* CH3CHO adsorbed on Si-terminated IrSi(011) (axes b < a < c): detailed balance with unit sticking on RPBE//rev-vdW-DF2 (remark: the same calculation in rev-vdW-DF2 missed its lab check on binding energies) log10 of the desorption rate constant in s⁻¹ (200 °C) 10.6, log10 of the desorption rate constant in s⁻¹ (300 °C) 11.9, log10 of the desorption rate constant in s⁻¹ (400 °C) 12.8
* elementary step COOH* + * → CO* + OH* on W(110): optB88-vdW//rev-vdW-DF2 (remark: the same calculation in rev-vdW-DF2 missed its lab check) activation barrier from the adsorbed reactant 0.33 eV
* low-density a-InGaZnO₄ model with ρ = 5.24 g·cm⁻³, O atom (bonded to 2 In and 2 Zn at 1.98 to 2.19 Å), pristine structure from quench run 5: HSE06 on r2SCAN geometries (remark: such values missed their lab check; a learned potential made the glass) quadrupole coupling C_Q of ¹⁷O 2.46 MHz
* a-In–Ga–Zn–O with cation ratio In:Ga:Zn = 2:2:1, O atom (bonded to 1 In, 1 Ga and 1 Zn; 3.84 Å from the defect) at interstitial H (charge +1; as a hydroxyl; nearest metals Ga at 2.4 Å, In at 2.5 Å, Zn at 2.8 Å, Ga at 2.9 Å and In at 3.4 Å): DFT (r2SCAN) (remark: such values missed their lab check; a learned potential made the glass) quadrupole coupling C_Q of ¹⁷O 4.71 MHz, field-gradient asymmetry η 0.52
* oxygen-vacancy–hydrogen complex near the interface of an amorphous Al₂O₃ film on amorphous InGa₃Zn₂O₈, a-Al₂O₃ side of interface 2, d = 0.4 Å: TASK (remark: one site in one model; shallow levels aren't counted; the passivant doesn't stay bonded at the defect; includes a wider rearrangement of the stack) stable charge with the Fermi level at the VBM of amorphous InGa3Zn2O8 3 e, stable charge with the Fermi level at the CBM of amorphous InGa3Zn2O8 1 e
* clean Si(100)-p(2×2) with buckled dimers, band of the antisymmetric C-H stretch of CH3 bonded to N (the higher in wavenumber of 2 such; 2 modes per cell) at the reacting site after the step SiMe3(NMe2) → SiMe3* + NMe2*, cell area 1.2 nm²: rev-vdW-DF2 (remark: the product may have lower forms) mean length of the stretching bonds 1.102 Å
* gaseous VI: PBE0-D3(BJ) V-I distance (centre to ligand) 2.577 Å, intrinsic atomic orbital charge on the central V 0.55 e, Bader charge on the central V 0.64 e
* α-cristobalite SiO2(101) with 4.9 single silanols per nm², C atom (in C13H17HfO4; bonded to H, 2 C and Hf; C-C 1.41 to 1.42 Å, C-Hf 2.53 Å; one of 4 alike) of the adsorbed product of the step O-Hf(MeCp)2(OMe)* + O3 → O-Hf(MeCp)(OMe)(MeCpO3)* (earlier: Hf(MeCp)2Me(OMe) binds at O-H and loses Me as CH4), coverage 0.61 per nm²: PBEsol ΔSCF on r2SCAN+rVV10 geometries (remark: its lab check passed, but had no case like this; the product may have lower forms) core-level C 1s binding energy (from the vacuum level of the adsorbate-free surface, calibrated to one measured line) 290.34 eV